Calculated properties

When GaAl2NP2 [Imm2] is calculated with TPSS, the calculated band-gap energy is 0.5 eV.

We ran PBEsol on a (11-20) slab of Sc₅C (scandium carbide) [R-3m] (9.8 Å film) and found that its surface energy is 1.5 J m⁻².

When a neutral Br vacancy in Rb₂SeF₄Br₂ [I4/mmm] (36-atom cell) is calculated with r²SCAN+D3(BJ)-ATM, the calculated largest gap near EF is 1.502 eV and the calculated energy gap between occupied and unoccupied states is 1.068 eV.

We ran PBEsol on a (100) slab of HfCoGe (hafnium cobalt germanide) [Pnma] (9.6 Å film) and found that its electronic density of states near the Fermi level (within about 0.2 eV) is 0.650 states/eV per atom.

When Hf₁₀Ga₆N (hafnium gallium nitride) [P-31m] is calculated with PBEsol, the elastic tensor component C33 is 200.5 GPa, the elastic tensor component C44 is 76.91 GPa, the polycrystalline Poisson's ratio ν (Hill average) is 0.278, the vL (polycrystal) is 4.368 km/s, the polycrystalline transverse sound velocity is 2.421 km/s and the Debye temperature derived from elastic moduli is 307.6 K.

We ran PBEsol on a (110) slab of Pt-Ni compound PtNi₅ [P4/mmm] (3.6 Å film) and found that its calculated band-gap energy is 0.0 eV.

When Mo₂Ti₂S₅Se₃ [P3m1] is calculated with rev-vdW-DF2, the electronic density of states near the Fermi level (within about 0.4 eV) is 0.301 states/eV per atom.

When Ti substituting for Mo in W3MoSi8 [P4/mmm] (1 in 4) is calculated with PBEsol, the electronic density of states near the Fermi level (within about 0.4 eV) is 0.180 states/eV per atom.

We ran HSE06 on LuGe2TaO8 [I-4] and found that its calculated largest gap near EF is 5.179 eV and its calculated energy gap between occupied and unoccupied states is 5.179 eV.

We ran HSE06 on a (100) slab of PbTe₃ (lead telluride) [P4/nmm] (6.7 Å film) (remark: doubtful) and found that its work function Φ is 4.9 eV.

When a (001) film of ScSe₂ (scandium selenide) (about 10 Å thick, with S for the outermost Se) is calculated with TASK, the electron affinity (EA) is 3.9 eV.

We ran r2SCAN on F at the O position (site 1 of 3) in Mg₃MnO₄ (magnesium manganese oxide) [Pmmm] (1 in 16) and found that its unit-cell edge length a is 3.017 Å, its lattice parameter b is 4.291 Å, its unit cell dimension c is 6.112 Å, its mean distance between the dopant and its 6 nearest neighbours is 2.237 Å and its relative variation of the volume per atom is 2.330 %.

We ran HSE06 on the (010) surface of SrCuBiS3 [P21/m] (5.9 Å film) and found that its calculated band-gap energy is 1.5 eV.

When a (100) slab of SrPdMnGe₂ (strontium palladium manganese germanide) [I-4m2] (6.4 Å film) is calculated with r2SCAN, the work function Φ is 3.6 eV.

When AuGeAs₂ [I-42d] is calculated with PBEsol, the electronic density of states near the Fermi level (within about 0.4 eV) is 0.411 states/eV per atom.

We ran HSE03 on MnRaSbF(101) [P4/nmm] (8.2 Å film) (remark: not the ground state; doubtful: it includes the strain energy of another functional's geometry) and found that its surface energy is 0.7 J m⁻².